DFT results

r²SCAN gives substitutional Gd on the Zn site (Gd(Zn)) in cubic MgZn₇Se₈ (magnesium zinc selenide) [F-43m] (ordered alloy, Wyckoff position 4b, coordinated by 4 Se at an average distance of 2.47 Å) a Bader charge of the Gd atom (defect charge +1) of 1.85 e.